Simulation summary

compound; symmetry; system; theory; result; experiment
C40 TaSi2; P6422; (0001) surface, 10.9 Å film; revPBE; work function φ 4.1 eV; TaSi2 (P6222): work function 4.71 eV (298 K)
cubic BaSrZrTiO6; F-43m; iron-on-zirconium substitution, 1 of 4 replaced; PBE; "cell length a 8.127 Å; average bond length at the dopant site (6 nearest neighbors) 1.964 Å; atomic volume change ΔΩ/Ω0 -1.853 %"; -